Task: estimate the PBEsol on rescaled r²SCAN geometries result for a freestanding [0001]-oriented nanowire, 0.43 nm in diameter, of Al3Cu2 [P-3m1] (5 atoms per unit cell, composition Al3Cu2) (remark: not checked against measurements).
Answer: energy ΔE above the bulk crystalline phase (T = 0 K) 1.321 eV/atom and excess energy per unit nominal surface area at 0 K 1.57 J/m²